Relaxed structures from a DFT study of a free-standing (111) film of 5 cation layers cut from cubic (Fm-3m) HfO2; with 1 HF taken up on each face per 44 Å² cell

They can include metastable forms, forms that only their symmetry keeps from distorting, and reference structures, such as a clean host or a free molecule. Many lattices were held, and may come from another functional. Learned potentials proposed many of the starting structures, and made any amorphous part.

A film (2 F, 2 H, 20 Hf and 40 O atoms), relaxed in r2SCAN+rVV10:
64
Lattice="7.1274 0 0 3.5637 6.1725 0 0 0 30" pbc="T T F"
F 5.396 5.451 6.993
H 1.905 1.157 7.153
O 1.905 1.681 7.967
O 7.396 4.167 8.397
O 5.381 1.024 8.458
O 3.486 4.128 8.459
Hf 5.428 5.091 8.898
Hf 9 5.214 9.066
Hf 3.671 2.15 9.196
Hf 7.213 2.155 9.202
O 0.412 0.168 9.739
O 5.473 3.219 9.717
O 3.311 0.114 9.852
O 1.82 2.936 10.054
O 9.047 5.346 11.079
O 3.837 2.124 11.259
O 6.976 2.032 11.353
O 5.316 5.079 11.547
Hf 0.069 0.03 12.031
Hf 3.573 0.032 11.979
Hf 1.828 3.107 12.067
Hf 5.404 3.138 12.087
O 1.913 1.158 12.612
O 7.375 4.218 12.703
O 5.277 0.902 12.926
O 3.397 4.106 12.88
O 0.209 0.066 14.148
O 5.472 3.211 14.118
O 6.938 6.1 14.347
O 8.802 2.991 14.429
Hf 1.785 1.033 15.04
Hf 5.337 1.023 14.96
Hf 3.548 4.108 14.993
Hf 7.138 4.121 15.008
O 9.012 5.238 15.572
O 3.749 2.129 15.654
O 6.913 1.989 15.853
O 5.214 5.017 15.883
O 1.845 1.154 17.075
O 7.289 4.122 17.121
O 3.311 4.01 17.297
O 5.21 0.898 17.389
Hf 5.283 5.09 17.914
Hf 8.858 5.122 17.934
Hf 3.549 2.024 18.022
Hf 7.053 2.027 17.97
O 5.37 3.15 18.454
O 0.146 0.024 18.648
O 6.849 6.105 18.742
O 8.766 2.882 18.921
O 8.867 5.292 19.947
O 3.811 1.941 20.149
O 6.71 1.888 20.262
O 5.213 5.01 20.284
Hf 7.016 6.079 20.805
Hf 10.6 6.074 20.799
Hf 8.813 3.015 20.935
Hf 5.258 3.138 21.102
O 1.742 1.032 21.543
O 7.2 4.101 21.541
O 3.29 4.061 21.604
O 5.217 0.374 22.034
H 5.218 0.9 22.847
F 5.289 2.777 23.007

A film (2 F, 2 H, 20 Hf and 40 O atoms), relaxed in r2SCAN+rVV10:
64
Lattice="7.1274 0 0 3.5637 6.1725 0 0 0 30" pbc="T T F"
F 5.416 5.47 6.994
H 1.935 1.17 7.152
O 1.937 1.712 7.953
O 5.393 1.034 8.443
O 7.424 4.185 8.385
O 3.515 4.135 8.459
Hf 5.452 5.092 8.897
Hf 9.029 5.23 9.051
Hf 3.698 2.163 9.187
Hf 7.248 2.17 9.194
O 0.436 0.187 9.708
O 5.511 3.221 9.711
O 3.334 0.123 9.844
O 1.834 2.944 10.058
O 9.084 5.363 11.065
O 3.858 2.144 11.242
O 7.001 2.025 11.367
O 5.309 5.086 11.521
Hf 3.593 0.039 11.944
Hf 0.08 0.035 12.013
Hf 1.84 3.102 12.078
Hf 5.427 3.147 12.096
O 1.961 1.153 12.638
O 7.38 4.242 12.647
O 5.256 0.909 12.925
O 3.421 4.096 12.886
O 0.198 0.095 14.11
O 5.522 3.201 14.132
O 8.761 2.991 14.409
O 6.972 6.089 14.392
Hf 1.789 1.013 15.023
Hf 5.329 1.002 14.964
Hf 3.56 4.13 14.977
Hf 7.148 4.141 15.036
O 3.715 2.152 15.59
O 9.069 5.227 15.61
O 6.955 1.942 15.869
O 5.15 5.049 15.89
O 1.928 1.048 17.114
O 7.219 4.235 17.075
O 5.096 0.902 17.352
O 3.389 3.99 17.363
Hf 3.509 2.041 17.923
Hf 7.049 1.996 17.904
Hf 5.269 5.108 17.986
Hf 8.883 5.104 18.056
O 0.039 0.057 18.479
O 5.476 3.118 18.634
O 8.618 3.001 18.758
O 6.956 5.953 18.935
O 3.515 2.2 19.942
O 9.142 5.02 20.156
O 6.966 1.922 20.289
O 4.914 4.957 20.292
Hf 5.229 2.973 20.807
Hf 8.779 2.98 20.814
Hf 7.011 6.085 20.949
Hf 7.024 0.051 21.102
O 1.834 1.008 21.541
O 5.052 0.959 21.615
O 7.083 4.109 21.558
O 3.412 3.432 22.047
H 3.414 3.978 22.846
F 3.496 5.846 23.006

A film (2 F, 2 H, 20 Hf and 40 O atoms), relaxed in r2SCAN+rVV10:
64
Lattice="7.1274 0 0 3.5637 6.1725 0 0 0 30" pbc="T T F"
F 5.657 5.029 7.002
H 7.319 4.163 7.164
O 7.782 3.896 7.97
O 1.982 1.236 8.398
O 5.371 1.056 8.461
O 3.551 4.046 8.471
Hf 5.354 5.246 8.906
Hf 3.688 2.103 9.069
Hf 7.274 2.086 9.207
Hf 9.06 5.194 9.202
O 0.197 0.053 9.726
O 5.716 3.357 9.729
O 7.112 5.898 9.863
O 8.811 3.189 10.064
O 3.831 2.083 11.084
O 9.122 5.344 11.259
O 7.032 1.946 11.368
O 5.283 5.131 11.55
Hf 5.414 3.124 12.026
Hf 7.171 6.161 11.979
Hf 0.091 0.024 12.11
Hf 1.831 3.115 12.076
O 2.005 1.18 12.667
O 7.328 4.175 12.652
O 5.21 1.009 12.935
O 3.469 3.988 12.897
O 0.193 0.064 14.147
O 5.51 3.22 14.126
O 8.779 3.005 14.438
O 6.961 6.054 14.372
Hf 1.81 1.03 15.043
Hf 5.335 1.024 14.967
Hf 3.562 4.081 15.001
Hf 7.129 4.099 15.032
O 3.73 2.111 15.624
O 9.049 5.24 15.604
O 6.924 1.953 15.875
O 5.19 5.032 15.898
O 1.865 1.153 17.085
O 7.281 4.112 17.126
O 3.315 3.975 17.323
O 5.189 0.9 17.402
Hf 5.277 5.079 17.928
Hf 8.861 5.115 17.93
Hf 7.052 2.012 17.981
Hf 3.542 2.008 18.061
O 5.381 3.143 18.496
O 0.135 0.014 18.642
O 6.845 6.082 18.76
O 8.751 2.866 18.941
O 8.864 5.282 19.949
O 3.803 1.922 20.164
O 6.705 1.863 20.289
O 5.197 5.009 20.297
Hf 7.009 6.061 20.823
Hf 10.581 6.055 20.814
Hf 8.802 2.992 20.954
Hf 5.252 3.132 21.095
O 7.188 4.086 21.546
O 1.743 1.017 21.566
O 3.281 4.039 21.613
O 5.206 0.332 22.057
H 5.208 0.896 22.845
F 5.284 2.745 22.998
